Crystal, Space group, Theory, Remark, Mean electronic relative permittivity
Al2Be2Si2P5N, "P1, #1", DFT-r2SCAN, "doubtful: differences from other cells or methods may come from unequal k-meshes, smearings or other settings", 8.540